amorphous InGaZnO4 of low density (5.53 g/cm³), In atom (neighbours O at 2.08, 2.13, 2.14, 2.41 and 2.58 Å; nearest metal Ga at 3.10 Å; 1.93 Å from the defect) with the most spin in its sphere at an O vacancy holding one H (charge 0; as H on metal; the missing O was bonded to 3 In and 1 Ga; nearest metals In at 1.9 Å, Zn at 2.1 Å, In at 2.3 Å, Ga at 3.0 Å and Ga at 3.5 Å) | r2SCAN (remark: a learned potential made the glass; this form is never the stable one in HSE06) | integrated s spin density within the atom's PAW sphere 0.122 electrons | p-projected spin density integrated over the atomic PAW sphere 0.063 electrons | d component of the site-projected spin magnetisation (PAW sphere) 0.003 electrons
CCHCHCCHC(a) → CCHCHC(a) + CHC(a) on oxygen-precovered ruthenium (0001) at 9.8 O nm⁻², 1.02 nm² cell | harmonic transition-state theory on r2SCAN+rVV10//rev-vdW-DF2 (remark: the same calculation in rev-vdW-DF2 missed its lab check on clean surfaces' barriers; the layer rearranges into a higher form than its reference, and a lower one may exist; the barrier may be too low, as DFT didn't follow the whole path) | lg(k_fwd/s⁻¹) at 200 °C -2.7 | lg(k_fwd/s⁻¹) at 300 °C 0.1 | lg(k_fwd/s⁻¹) at 400 °C 2.1 | log10 of the reverse rate constant in s⁻¹ at 300 °C, per site at unit coverages 2.7
Q³ α-cristobalite SiO₂(101) surface (4.9 SiOH nm⁻²), band of the rock of CH3 bonded to Si (the highest in wavenumber of 4 such; one mode per cell) at the reacting site after the step O-H* + SiMe3Cl → O-SiMe2Cl* + CH4, 1.6 nm² cell | PBEsol (remark: such values missed their lab check in r2SCAN+rVV10; the product may have lower forms) | harmonic normal-mode frequency 839 1/cm
F in place of one N atom 4.8 Å below the N-terminated ε-TaN(10-11) surface | RPBE on rescaled rev-vdW-DF2 geometries (remark: the same calculation in rev-vdW-DF2 missed its lab check on pure metals) | substitution energy (F taken from gaseous HF minus ½ H2, N returned to gaseous NH3 minus 3/2 H2) 3.55 eV
amorphous HfO₂ with 6.7×10¹⁴ OH/cm², reaction O-H* + Hf(MeCp)2Me2 → O-Hf(MeCp)2Me* + CH4 (Hf(MeCp)2Me2 = dimethylbis(methylcyclopentadienyl)hafnium) at a full inhibitor layer of bis(dimethylamino)dimethylsilane (bound by SiMe2(NMe2)2 + H* → SiC4H12N* + C2H7N; 1.7 per nm²), less one molecule per cell,, 1.19 nm² cell, gas at 10 Pa | transition-state theory on r2SCAN+rVV10 (remark: not checked against measurements; one patch of a glass that a learned potential made; with estimated vibrations) | Arrhenius activation energy for reaction from the adsorbed state (250 °C) 0.97 eV | log10 of the forward prefactor in s⁻¹ at 250 °C, with the adsorbed state as the initial state 11.5 | log10 of the first-order rate constant for reaction of the adsorbed species, in s⁻¹, at 250 °C 2.2 | log10 of the back-reaction rate constant in s⁻¹ at 250 °C -8.8 | −kB d ln k_des/d(1/T) of the gaseous product at 250 °C 0.17 eV | log10 of the frequency factor for desorption of the gaseous product in s⁻¹ at 250 °C 12.9